DFT results

| Compound | Symmetry | Case | Theory | Remark | Surface energy [J/m2] |
|---|---|---|---|---|---|
| MnAu2Sn6 | Immm | (001) surface, 7.1 Å film | r2SCAN | doubtful: it includes the strain energy of another functional's geometry | 0.48 |